Simulation summary

O vacancy near the interface of HfO2/SiO2 on Si(001) (model 2), 3.7 Å into the amorphous HfO2 from interface 3, the second interface of SiO2 with HfO2, at a site bonded to 3 Hf by HSE06 (remark: one site in one model) => total spin magnetic moment (q = +1) 1 Bohr magnetons, smallest Hf-Hf interatomic distance across the vacant site (charge state +1) 3.48 Å, peak single-atom spin from Hirshfeld population analysis, on Hf, in the +1 charge state 0.24 Bohr magnetons
Ga-site vacancy near the interface of Al2O3 on GaAs(001) terminated by Ga, 3.2 Å into the GaAs from interface 1, the upper cation-terminated (001) face of GaAs against Al2O3, at a site bonded to 4 As by HSE06 (remark: one site in one model; the defect moves or rebonds away from this site) => total spin magnetic moment (q = +1) 0.00 Bohr magnetons, smallest As-As interatomic distance across the vacant site (charge state +1) 2.48 Å